Computed values

Q: What does ωB97M-V/C-PCM//B3LYP-D4 give for the aqueous reaction H2O + [PH(O)2(OPH(O)2)]²⁻ → [PH(O)2(OH)]⁻ + [PH(O)2(OH)]⁻ (purely implicit solvation in pure water, undissociated molecules at 1 M) (remark: checked against only a few measurements; continuum solvation is poor at so high a charge)?
A: The Gibbs energy of reaction at 25 °C is -14.8 kJ/mol.

Task: estimate the r2SCAN-D4/SMD//B3LYP-D4 result for the aqueous reaction with reactants H₂O and SiH(OH)₂(SiH₃) and products SiH(OH)₃ and SiH₄ (purely implicit solvation in pure water, undissociated molecules at 1 M) (remark: checked against only a few measurements).
Answer: Gibbs energy of reaction at 25 °C -127.3 kJ/mol

Q: What does ωB97M-V/SMD//B3LYP-D4 give for the aqueous reaction with reactants NH₂OH and SiH(SiH₃)₃ and products SiH(ONH₂)(SiH₃)₂ and SiH₄ (purely implicit solvation in pure water, undissociated molecules at 1 M) (remark: checked against only a few measurements)?
A: The Gibbs energy of reaction at 25 °C is -53.5 kJ/mol and the electronic energy of reaction is -47.6 kJ/mol.

Q: What does r2SCAN-D4/SMD//B3LYP-D4 give for the aqueous reaction CH6O6Si4 (SMILES C[Si]12O[SiH]3O[SiH](O[SiH](O3)O1)O2) + H2O → CH8O7Si4 (SMILES C[Si]1(O)O[SiH]2O[SiH](O)O[SiH](O2)O1) (purely implicit solvation in pure water, undissociated molecules at 1 M) (remark: checked against only a few measurements)?
A: The Gibbs energy of reaction at 25 °C is -46.8 kJ/mol.

Q: What does LC-ωPBE-D3(BJ)/SMD//B3LYP-D4 give for the aqueous reaction HF + H8N4Si2 (SMILES N[Si]1(N)N[SiH2]N1) → SiF(NH2)2(NHSiH2NH2) (purely implicit solvation in pure water, undissociated molecules at 1 M) (remark: checked against only a few measurements; the continuum hydrates HF too weakly)?
A: The Gibbs energy of reaction at 25 °C is -127.0 kJ/mol.

Task: estimate the r2SCAN-D4/SMD//B3LYP-D4 result for the aqueous reaction HF + Zn(OH)(OGa(OH)2(H2O))(H2O)2 → Ga(OH)3(H2O) + ZnF(OH)(H2O)2 (undissociated molecules at 1 mol/L in pure water, no explicit solvent) (remark: checked against only a few measurements; the continuum hydrates HF too weakly).
Answer: Gibbs energy of reaction at 25 °C 17.7 kJ/mol

Q: What does DLPNO-CCSD(T)/CBS//B3LYP-D4 plus ωB97M-V/SMD solvation give for the aqueous reaction HF + H14OSi9 (SMILES O[Si]12[SiH2][SiH]3[SiH2][SiH]([SiH2][SiH]1[SiH2]3)[SiH2]2) → H15FOSi9 (SMILES O[Si]1(F)[SiH2][SiH]2[SiH2][SiH]([SiH3])[SiH2][SiH]1[SiH2]2) (purely implicit solvation in pure water, undissociated molecules at 1 M) (remark: checked against only a few measurements; the continuum hydrates HF too weakly)?
A: The Gibbs energy of reaction at 25 °C is -94.1 kJ/mol.

Task: estimate the LC-ωPBE-D3(BJ)/SMD//B3LYP-D4 result for the aqueous reaction with reactants CH₃C(O)OOH and GeH₂(SiH₃)₂ and products CH₃COOH and GeH₂(SiH₃)(OSiH₃) (purely implicit solvation in pure water, undissociated molecules at 1 M) (remark: checked against only a few measurements).
Answer: Gibbs energy of reaction at 25 °C -416.1 kJ/mol

Q: What does LC-ωPBE-D3(BJ)/SMD//B3LYP-D4 give for the aqueous reaction with reactants CH₃C(O)OOH and Ge(OH)(GeH₃)₃ and products CH₃COOH and Ge(OH)(GeH₃)₂(OGeH₃) (purely implicit solvation in pure water, undissociated molecules at 1 M) (remark: checked against only a few measurements)?
A: The Gibbs energy of reaction at 25 °C is -365.9 kJ/mol.

Task: estimate the ωB97M-V/C-PCM//B3LYP-D4 result for the aqueous reaction with reactants H₂O₂ and SnH₃(GeH₃) and products H₂O and SnH₃(OGeH₃) (purely implicit solvation in pure water, undissociated molecules at 1 M) (remark: checked against only a few measurements).
Answer: Gibbs energy of reaction at 25 °C -322.1 kJ/mol

Task: estimate the ωB97M-V/SMD//B3LYP-D4 result for the aqueous reaction with reactants H₂O₂ and GaCl₂(NH₂)(H₂O) and products GaCl₂(ONH₂)(H₂O) and H₂O (purely implicit solvation in pure water, undissociated molecules at 1 M) (remark: checked against only a few measurements).
Answer: Gibbs energy of reaction at 25 °C -76.1 kJ/mol and electronic energy of reaction -95.0 kJ/mol

Task: estimate the PBE0-D3(BJ)/SMD//B3LYP-D4 result for the aqueous reaction with reactants HF and SiH₂(GeH₃)₂ and products SiH₂F(GeH₃) and GeH₄ (purely implicit solvation in pure water, undissociated molecules at 1 M) (remark: checked against only a few measurements; the continuum hydrates HF too weakly).
Answer: Gibbs energy of reaction at 25 °C -72.5 kJ/mol

Q: What does DLPNO-CCSD(T)/CBS//B3LYP-D4 plus ωB97M-V/SMD solvation give for the aqueous reaction HOOCCOOH + Sn(OH)3(OIn(OH)2(H2O)) → Sn(OH)3(OC(O)(C(O)(OH))) + In(OH)3(H2O) (purely implicit solvation in pure water, undissociated molecules at 1 M) (remark: checked against only a few measurements)?
A: The Gibbs energy of reaction at 25 °C is 1.2 kJ/mol.

Q: What does LC-ωPBE-D3(BJ)/SMD//B3LYP-D4 give for the aqueous reaction HF + GeH3(OH) → H2O + GeH3F (undissociated molecules at 1 mol/L in pure water, no explicit solvent) (remark: checked against only a few measurements; the continuum hydrates HF too weakly)?
A: The Gibbs energy of reaction at 25 °C is -31.5 kJ/mol.

Task: estimate the PBE0-D3(BJ)/SMD//B3LYP-D4 result for the aqueous reaction with reactants HF and SiF(NH₂)₃ and products NH₃ and SiF₂(NH₂)₂ (purely implicit solvation in pure water, undissociated molecules at 1 M) (remark: checked against only a few measurements; the continuum hydrates HF too weakly).
Answer: Gibbs energy of reaction at 25 °C -81.5 kJ/mol

Q: What does PBE0-D3(BJ)/SMD//B3LYP-D4 give for H₃PO₄ + SiBr(SiH₃)₃ → HBr + Si(SiH₃)₃(OP(O)(OH)₂) in aqueous solution (purely implicit solvation in pure water, undissociated molecules at 1 M) (remark: checked against only a few measurements)?
A: The Gibbs energy of reaction at 25 °C is 34.2 kJ/mol.